DFT results

crystal; space group; system; theory; result
Rb2TiO3; Cmcm; -; r²SCAN+rVV10; net magnetic moment 0.0 μB/atom
CsRbSe; Pnma; -; r²SCAN+rVV10; "density 4.11 g/cm³; energy above competing phases -16 meV/atom; cohesive energy 2.75 eV/atom"
Ag2Be6S7; I-4m2; -; DFT (PBE); "density 3.61 g/cm³; energy above competing phases 85 meV/atom; cohesive energy 4.04 eV/atom"
antiperovskite Sr3SnO; Pm-3m; no spin; r2SCAN meta-GGA; bulk modulus 49 GPa
K2LiRhBr6; P-3m1; -; r²SCAN+rVV10; formation energy -1.4 eV/atom
ScCrFeB6; Imm2; -; DFT (PBE); "density 4.68 g/cm³; energy above competing phases 76 meV/atom; cohesive energy 6.14 eV/atom; states at Fermi level 0.40 per eV per atom"
ZrIBr2; Amm2; -; HSEsol; net magnetic moment 0.0 μB/atom
Hf6Rh3Au4Sn7; R3; -; r2SCAN meta-GGA; volume 23 Å³/atom